1. gas-phase dissociation Co(vtms)(CO)2(NO) → Co(vtms)(CO)2 + NO, vtms: vinyltrimethylsilane: ωB97M-V//ωB97X-D3(BJ) (remark: not checked against measurements; spin-contaminated) bond dissociation energy at 0 K 1.09 eV
2. gas-phase dissociation MnCp(C2H4)(CO)2 → MnCp(CO)2 + C2H4: PBE0-D3(BJ)//ωB97X-D3(BJ) (remark: not checked against measurements; the double hybrid and the other functionals disagree; a ground state's spin is unsure) bond dissociation energy at 0 K 1.17 eV